Within r²SCAN+rVV10, a shorted capacitor of polar (Pca21) HfO2 (111) between Ru(0001) electrodes (6 cation planes thick, hcp Ru strained to fit the film, abrupt single-domain model, polarization counted from cubic fluorite, with 1 O removed for each outermost cation at its top interface, polarized away from the top interface) (remark: not checked against measurements) is found to have an out-of-plane zero-field polarization of the structure in the film's middle (counted from cubic fluorite) of 36.7 μC/cm², an electric displacement field in the film's middle of 38.1 μC/cm², an out-of-plane strain in the film's middle (relative to the bulk at the same in-plane lattice) of 0.0 % and a mean out-of-plane polar cation-anion offset in the bulk of 0.17 Å.
Within r2SCAN, Ta migration by the vacancy mechanism in Nb2N (P-31m) (on Nb's site, paired with a vacancy of Nb) (remark: not checked against measurements) is found to have a solute-vacancy binding energy (positive if they attract) of 0.03 eV.
A Ga atom (bonded to 4 O at 1.82 to 1.87 Å) (the lower in coupling of 2 such) in amorphous In-Ga-Zn-O (In:Ga:Zn = 2:3:1) (defect-free, melt-quenched sample 5) was studied in LAK on r²SCAN geometries (remark: such values missed their lab check; a learned potential made the glass), where its quadrupole coupling C_Q of ⁷¹Ga equals -11.0 MHz.
the gas-phase formation of Al(CH3CH2O)(C2H5)2 and C2H6 from Al(C2H5)3 and CH3CH2OH by protonolysis was studied in PBE0-D3(BJ)//ωB97X-D3(BJ) (remark: the same calculation in ωB97M-V missed its lab check on activation energies), where its activation enthalpy at 298 K (from separated reactants, singlet path) equals -34.6 kJ/mol.
Mn_Ni in Ni3Si (Pm-3m) was studied in PBEsol on r²SCAN geometries (remark: not checked against measurements), where its solution energy (against bulk Mn and bulk Ni) equals 0.57 eV.
Within BEEF-vdW on rev-vdW-DF2 geometries, an ordered monolayer of the phosphonic acid C8H19O3P (R-PO(OH)2 → RPO3* + H2, R = octyl) on bare (111)-oriented rhodium surface (molecules packed at 4.6 per nm², 2 to a cell) (remark: this kind of calculation missed its lab check; such changes were mostly too negative) is found to have a change in work function on coating of -0.90 eV.
Within r²SCAN+rVV10, the etch step (*NH)(*O)Si(OH)2 + H2O(g) → (*NH)Si(OH)3 + *OH (H2O breaking the Si-O back bond; once the site has reacted with 1 H2O) on amorphous Si2N2O with surface concentrations [NH2] = 1.7 nm⁻², [OH] = 3.4 nm⁻² and [NH] = 3.4 nm⁻² (reaction site: Si, initial bonds to O: 1.62, 1.63 and 1.66 Å, to N: 1.71 Å, bond broken: 1.66 Å, cell area: 1.18 nm²) (remark: this method missed its lab check on barriers; its edge-sharing tetrahedra may be unusually reactive; one patch of a glass that a learned potential made; one site of one small amorphous model; the surface is metastable, as it has a lower form) is found to have an activation barrier (from the adsorbed state) of 2.04 eV, a transition-state energy (relative to the separated reactants) of 1.29 eV, a reverse barrier of 1.17 eV and an overall barrier (largest rise from any state to a later one) of 2.04 eV.
An O atom (neighbours Ga at 1.85 Å (which has 4 O), Ga at 1.87 Å (4 O), Ga at 1.91 Å (4 O)) in gallium zinc oxide (amorphous, 5 Ga per 1 Zn) (defect-free quenched configuration #4, spectral broadening 1 eV, measured ZnO peak used as the energy calibration standard) was studied in r²SCAN with a full core hole (remark: not checked against measurements; a learned potential made the glass), where its peak cross-section of the O K-edge absorption (1st of 3 peaks) equals 1.28 Mb, its peak cross-section of the O K-edge absorption (2nd of 3 peaks) equals 0.86 Mb and its peak cross-section of the O K-edge absorption (3rd of 3 peaks) equals 0.43 Mb.
Within r²SCAN+rVV10, a surface Pt atom (bonded to 9 Pt, and to Si of the adsorbate; 0.2 Å above the adsorbate-free surface's top heavy atom) beside the adsorbed product of the step SiCl4 → SiCl3* + Cl* on bare (111)-oriented platinum surface (surface concentration Γ = 0.94 nm⁻²) (remark: the program warned about the relaxation's electronic state; the product may have lower forms) is found to have a shortest bond length Pt-Pt of 2.71 Å, a longest bond length Pt-Pt of 2.89 Å and a bond length Pt-Si (to the adsorbate) of 2.25 Å.
Within RPBE//rev-vdW-DF2, the reaction Si2H6* + Br* → SiH3SiH2* + HBr* on Si-terminated Mo3Si(110) precovered with 7.4 Br per nm² (1.35 nm² cell) (remark: not checked against measurements; the layer rearranges into a higher form than its reference, and a lower one may exist; an adsorbed state may be short-lived) is found to have a reaction energy (each species adsorbed separately) of 0.50 eV.
Substitutional vanadium on the Si site adjacent to a H interstitial defect in 4H-CSi (Si(h) site, total magnetization 2 μ_B (q = 0) and 1 μ_B (q = -1), metastable structure at q = 0) was studied in r2SCAN (remark: a lower electronic state was found; such energies were too low in their lab check), where its vertical photoionization energy (electron release from charge -1) equals 2.51 eV and its vertical emission energy if radiative (hole capture at charge -1) equals 0.10 eV.
NH* scission (→ H* + N*) on HfSi(210), Si-terminated, with lattice parameters b < c < a was studied in optB88-vdW//rev-vdW-DF2 (remark: not checked against measurements), where its reaction energy (each species adsorbed separately) equals 0.36 eV.
Within r2SCAN, an In atom (bonded to 5 O; to 6 O without the defect; 2.52 Å from the defect) at an O vacancy holding one H (charge +1; as H on metal; the missing O was bonded to 2 In, 1 Ga and 1 Zn; nearest metals Ga at 1.6 Å, Zn at 2.1 Å, In at 2.4 Å, In at 2.5 Å and Ga at 3.2 Å) in amorphous In-Ga-Zn-O (In:Ga:Zn = 4:1:1) (remark: such values missed their lab check, which had only other elements; a learned potential made the glass) is found to have a quadrupole coupling C_Q of ¹¹⁵In of -134 MHz and a field-gradient asymmetry η of 0.38.
Co_i in C-type Dy2O3 was studied in r²SCAN with HSE06 band edges (remark: a lower state may be missing; such peaks were too low in GaN), where its emission peak if radiative (electron capture at charge +2) equals 1.34 eV.
Within HSE06, Tc_Al in wurtzite AlN (P6_3mc) (charge -2, spin 2, about Cs symmetry, nucleus: Al with 4 N at 1.82 to 1.91 Å, 3.33 Å from the atom with the most spin, mean of 2 alike) (remark: the isotropic part lacks core polarization) is found to have a principal ²⁷Al hyperfine value (smallest in size) of 2.89 MHz, a principal ²⁷Al hyperfine value (middle in size) of 3.52 MHz and a principal ²⁷Al hyperfine value (largest in size) of 4.50 MHz.
Within r²SCAN+rVV10, a HfSe2-supported SnSSe layer (S-Sn-Se bottom to top) in AbC BcA registry (site order bottom to top, uppercase = anion, coherently strained layers) (remark: not checked against measurements) is found to have a valence band maximum relative to the vacuum above (at Γ) of -5.668 eV, a share of the valence band maximum on layer 1 from the bottom of 100 %, a share of the valence band maximum on layer 2 from the bottom of 0.00 %, a conduction band minimum relative to the vacuum above (at M) of -5.129 eV, a share of the conduction band minimum on layer 1 from the bottom of 8 % and a share of the conduction band minimum on layer 2 from the bottom of 92 %.
an interstitial proton attached to O at the 180° domain wall lying in the (110) plane of the polar o-phase (Pca2₁) of Hf0.5Zr0.5O2 (in-register polar layers, opposite tetragonal pattern on each side, c-axis alternating cation layers, defect charge +1, non-polar parent-cell position (0.25, 0.75, 0.25), 3-fold-coordinated O site, 1 defect/74 Å² of wall) was studied in PBEsol on r²SCAN+rVV10 geometries (remark: not checked against measurements; uncorrected for its images' field, which can attract the wall), where its binding energy to the wall (positive if they attract) equals 0.142 eV and its size of its energy difference between the two domains equals 0.000 eV.
Within r²SCAN with a full core hole, an O atom (neighbours Ga at 1.88 Å (which has 4 O), In at 2.22 Å (6 O), In at 2.23 Å (6 O), In at 2.35 Å (6 O)) in amorphous In-Ga-Zn-O (In:Ga:Zn = 3:2:1) (defect-free quenched configuration #1, spectral broadening 1 eV, measured ZnO peak used as the energy calibration standard) (remark: not checked against measurements; a learned potential made the glass) is found to have a peak cross-section of the O K-edge absorption (1st of 2 peaks) of 1.33 Mb and a peak cross-section of the O K-edge absorption (2nd of 2 peaks) of 0.78 Mb.
oxygen vacancy in amorphous In–Y–O (In:Y = 5:1) (averaged over 5 sites with 4 In neighbours around the O site, EF at the CBM, relative to ½O2) was studied in HSE06 (remark: a learned potential made the glass; not checked against measurements; some of its traps are shallow in r2SCAN, and may ionise in a larger cell; at some sites another trap is over 1 eV lower), where its formation energy (charge 0) equals 3.29 eV.
Within ωB97M-V//r²SCAN+rVV10, the reaction O-Co(C5H5)* + NH3 → O-Co(NH2)* + CpH (co-reactant's ligand exchange; following O-H* + CoCp2 → O-Co(C5H5)* + CpH; the grafted Co is bonded to one O and one OH of the surface) on α-cristobalite SiO2(101) with 4.9 single Si-OH groups per nm² (1.63 nm² simulation cell) (remark: not checked against measurements; the reference surface isn't in its lowest form) is found to have a desorption energy of the gaseous product of 0.49 eV.
the aqueous reaction of OH⁻ and N(CH3)4⁺ with Si(OH)3-NHSi(OH)3 (a model cluster for Si3N4) that breaks the Si–N bond (microsolvated by 3 additional H2O, c(preassociated etchant) = 1 mol/L, associative path) was studied in ωB97M-V/C-PCM//B3LYP-D4 (remark: this method missed its lab check), where its Gibbs energy of the product complex relative to the separated reactants (25 °C) equals -75.3 kJ/mol.
An In atom (neighbours O at 2.03, 2.03, 2.13, 2.27 and 2.35 Å; nearest metal Zn at 3.08 Å; 3.29 Å from the defect) at an O vacancy holding one H (charge 0; as H on metal; the missing O was bonded to 2 In and 1 Ga; nearest metals Ga at 2.0 Å, In at 2.3 Å, In at 2.9 Å, Ga at 3.0 Å and In at 3.5 Å) in underdense amorphous InGaZnO4 of density 5.24 g/cm³ was studied in HSE06 on r²SCAN geometries (remark: a learned potential made the glass; it may ionize in a larger cell; this form is never the stable one in HSE06), where its net s spin on the atom (in its PAW sphere) equals 0.012 electrons, its net p spin on the atom (in its PAW sphere) equals 0.005 electrons and its net d spin on the atom (in its PAW sphere) equals 0.002 electrons.
The [1-12] step on the (110) surface of Ir (Fm-3m) (6-fold coordinated Ir atom (neighbors within 3.25 Å) on the stepped (13 11 -1) surface with 13.3 Å wide terraces and unreconstructed single-layer steps) was studied in PBEsol, where its outward displacement from the bulk site (normal to the vicinal surface) equals -0.20 Å, its mean change in its bond lengths from the bulk equals -3.9 % and its centre of its occupied d states (relative to the Fermi level) equals -2.84 eV.
An ordered monolayer of C6H6O (R-OH → RO* + H*, R = phenyl, H* on a surface anion) on bare GaN(10-10) (2.43 molecules per nm², 2 per cell) was studied in r²SCAN+rVV10 on rev-vdW-DF2 geometries (remark: this kind of calculation missed its lab check; such changes were mostly too negative), where its change in work function on coating (the step in the vacuum level, with no band bending) equals -0.83 eV.
Within r²SCAN on HSE06 geometries, S_O–H_i in monoclinic HfO2 (charge 0, spin 1/2, on the O site with 3 Hf at a mean 2.08 Å, about C1 symmetry, nucleus: H with 1 S at 1.84 Å and 2 Hf at 1.98 to 2.36 Å, part of the defect and with the most spin) (remark: this charge is never the stable one) is found to have an isotropic ¹H hyperfine coupling a of 664 MHz, an axial ¹H hyperfine coupling b (A∥ = a + 2b) of 8.04 MHz and a net spin on the atom (in its Voronoi cell) of 0.365 electrons.
Within r2SCAN, Mg at the Ru/TiN coincidence phase boundary, (0001) plane of Ru against the N-terminated (111) plane of TiN (solute coverage 1 atom per 1.01 nm², 16:13 coincidence cell, 13.9° rotation, TiN strained 0.3% and 0.3%) (remark: not checked against measurements; an idealized interface, with no sites tried inside the TiN) is found to have a free-surface segregation energy from a substitutional site in bulk Ru (negative if bound) (solute on the Ru fracture surface) of -1.68 eV.
Os on In's site in zinc-blende InP (F-43m) (net spin 0 μB at charge +1 and 1 μB at charge 0) was studied in HISS (remark: such values missed their lab check), where its emission width at 0 K (electron capture at charge +1) equals 0.15 eV and its emission width at 0 K (hole capture at charge 0) equals 0.15 eV.
Ru(Me-amd)2(CO)2 adsorbed on Ru(0001) precovered with 5.0 CH3 per nm² (1.59 nm² cell, Me-amd: N,N'-dimethylacetamidinate) was studied in rev-vdW-DF2, where its longest C-C bond length within the adsorbate equals 1.50 Å, its Ru-C bond length within the adsorbate equals 2.04 Å and its C-O bond length within the adsorbate equals 1.27 Å.
Within r2SCAN, an O atom (bonded to 3 Ga; 3.04 Å from the defect) at an O vacancy (charge 0; the missing O was bonded to 1 In and 2 Ga; nearest metals Ga at 1.5 Å, In at 1.9 Å, Ga at 2.4 Å, In at 3.2 Å and Ga at 3.6 Å) in indium gallium oxide (amorphous, 1 In per 2 Ga) (remark: not checked against measurements; a learned potential made the glass; with the core hole its sign may differ) is found to have an initial-state O 1s binding-energy shift (relative to its element's mean in the defect-free film) of -0.28 eV and an initial-state O 1s binding-energy shift (relative to the same atom without the defect) of -0.13 eV.
O-site vacancy in amorphous quaternary In–Ga–Sn–O, In:Ga:Sn = 1:1:1 (site mean, EF set to the CBM, μ = ½E(O2)) was studied in HSE06 (relaxed in HSE06) (remark: a learned potential made the glass; not checked against measurements; some of its traps are shallow in r2SCAN, and may ionise in a larger cell), where its formation energy (charge 0) equals 3.09 eV.
A Si atom (bonded to 2 F, and to N of the surface) of intact adsorbed SiF2 on clean TiN(100) slab (surface concentration Γ = 0.86 nm⁻²) was studied in r²SCAN+rVV10, where its bond length Si-F equals 1.72 Å, its bond length Si-N (to the surface) equals 1.80 Å and its height above the adsorbate-free surface's top heavy atom equals 1.9 Å.
Within LAK on r²SCAN geometries, an H atom (of a hydroxyl; nearest O at 0.969 and 2.34 Å; its O has Zn at 2.12 Å (which has 4 O), In at 2.21 Å (6 O), In at 2.27 Å (4 O)) at an O vacancy holding two H (charge +2; as one H on metal and a hydroxyl; the missing O was bonded to 1 In and 3 Zn; nearest metals In at 1.9 Å, Zn at 2.2 Å, Zn at 2.2 Å, Zn at 2.3 Å and In at 3.3 Å) in amorphous In-Zn oxide (In:Zn = 1:3) (remark: such values missed their lab check, which had only other elements; a learned potential made the glass) is found to have a quadrupole coupling C_Q of ²H of 0.291 MHz and a field-gradient asymmetry η of 0.03.